monoclinic ZrO2 (space group P21/c), Ge on Zr's site next to interstitial O, charge +2, on the O site with 3 Zr at 2.05 to 2.16 Å
functional: DFT (r2SCAN)
QTAIM charge of a single Zr atom 2.2 Å away from the defect centre: 2.68 e
QTAIM charge of a single O atom 2.8 Å away from the defect centre: -1.35 e
O QTAIM charge (single atom, 3.0 Å from the defect centre, lower-valued of 2 site types there): -1.28 e
Bader charge on a single O atom at 3.0 Å from the defect centre, the higher of 2 distinct values there: -0.73 e
QTAIM charge of a single O atom 3.1 Å away from the defect centre: -1.28 e
QTAIM charge of a single O atom 3.2 Å away from the defect centre: -1.34 e

amorphous SiO2 with 4.1 OH per nm², H2O adsorbed on a full inhibitor layer of (dimethylamino)trimethylsilane (bound by SiMe3(NMe2) + H* → SiC3H9* + C2H7N; 2.8 per nm²), 1.45 nm² cell
functional: HSE06-D3(BJ)//r2SCAN+rVV10
remark: r2SCAN+rVV10 missed its lab check on layers' densities and losses; one patch of a glass that a learned potential made; the slab has a lower form
molecular adsorption energy (negative if bound): -0.50 eV

electron-attachment-induced cleavage of vapor-phase C6F12O into neutral CF3CFC(O)CF(CF3)2 and the atomic fluorine anion, parent molecule: perfluoro(2-methyl-3-pentanone)
functional: PBE0-D3(BJ)//ωB97X-D3(BJ)
remark: not checked against measurements
thermodynamic threshold (T = 0 K): 1.08 eV

a-InGaZnO4, H atom (neighbours In at 1.71 Å (which has 3 O), In at 2.33 Å (5 O); nearest O at 2.25 and 2.77 Å) at an O vacancy holding one H (charge -1; as H on metal; the missing O was bonded to 3 In and 1 Zn; nearest metals Zn at 1.6 Å, In at 1.9 Å, In at 2.4 Å, In at 2.4 Å and Ga at 3.5 Å)
functional: DFT (r2SCAN)
remark: such values missed their lab check, which had only other elements; a learned potential made the glass; metals trap two of the electrons, and in HSE06 such forms are almost never as stable as charge +1
²H quadrupole coupling constant C_Q: 0.068 MHz
η (EFG): 0.11

missing oxygen atom in amorphous In-Ga-Zn oxide with In, Ga and Zn in the atomic ratio 4:1:1, N = 174 atoms, sample 3
functional: DD-PBE0 + transition-state theory with r2SCAN prefactors
remark: a learned potential made the glass; not checked against measurements
lg(D / cm² s⁻¹) at 100 °C for q = +2: -15.8
lg(D / cm² s⁻¹) at 200 °C for q = +2: -12.9
lg(D / cm² s⁻¹) at 300 °C for q = +2: -11.1
lg(D / cm² s⁻¹) at 400 °C for q = +2: -9.8

zincblende AlP, antimony-for-aluminum substitution (Sb_Al), defect conc. 1E20/cm³, charge 0
functional: HSE06 (partly with r2SCAN force constants) + T-matrix and Boltzmann transport
remark: the same calculation in r2SCAN missed its lab check; from a small supercell, whose images affect the defect strongly; rough, as an atom is too loosely held to be harmonic; the force constants are rough
relative decrease in lattice thermal conductivity κ_L at 300 K: 74 %
excess thermal resistivity at 300 K: 26 m K/kW

CH3NH* → CH3* + NH* on Si-terminated IrSi(011) (b < a < c)
functional: harmonic transition-state theory on RPBE//rev-vdW-DF2
log10(k_f/s⁻¹) at 200 °C: -16.3
log10(k_f/s⁻¹) at 300 °C: -11.2
log10(k_f/s⁻¹) at 400 °C: -7.6
log10 of the site-normalized backward rate constant in s⁻¹ at unit coverages, 300 °C: -7.3

layered hexagonal (held flat) GaN with Zn on 4.17% of the cation sites and Ta on 2.08% of the cation sites, stress-free, one quasi-random Ga45Zn2TaN48 cell
functional: r2SCAN+rVV10
remark: not checked against measurements
relative energy with respect to the wurtzite phase: 443.6 meV per formula unit

a-InGaZnO (In:Ga:Zn = 1:1:4), O atom (neighbours Ga at 1.86 Å (which has 4 O), Ga at 1.87 Å (4 O), Zn at 1.89 Å (4 O)), melt-quench model no. 3, without defects, 1 eV smearing, energy calibration from the experimental ZnO peak position
functional: r2SCAN with half a core hole
remark: not checked against measurements; a learned potential made the glass
O K-edge XAS peak cross-section (1st of 2 peaks): 1.46 Mb
σ_peak (O K-edge, 2nd of 2 peaks): 0.47 Mb

cubic BAs, Zn on B's site, with the pure elements as reservoirs
functional: r2SCAN with HSE06 band edges
remark: not checked against measurements
midgap formation energy: 1.39 eV
thermodynamically stable charge state at E_F = E_VBM + E_g/2: -1 e

an O vacancy near the interface of amorphous HfO2 on amorphous In2O3, 6.5 Å into the amorphous In2O3 from interface 1, total charge 0, reaction: the O vacancy + H2 → 2 H on its cations
functional: r2SCAN+rVV10 + transition-state theory with a kT/h prefactor
remark: one path at one site in one model; more than one step, with one saddle converged; not checked against measurements
log10 of the reverse-reaction rate per second with zero-point vibrational energy correction, 125 °C: 5.1
log10 of the reverse-reaction rate per second with zero-point vibrational energy correction, 400 °C: 8.6

clean Si0.5Ge0.5(001)-2×1, strained to the lattice of Si (−2.0%), reaction AsH3(g) → AsH2* + H* (dissociative adsorption) at the two atoms of one dimer (bare Si and bare Si), 2.36 nm² cell
functional: r2SCAN+rVV10
remark: one random arrangement of the alloy
transition-state interatomic distance of the As–Si bond made in the reaction: 2.40 Å
transition-state interatomic distance of the H–Si bond made in the reaction: 2.13 Å
TS bond length of the As–H bond that is cleaved: 1.64 Å
lower bound on the magnitude of the imaginary frequency at the transition state: 846 cm-1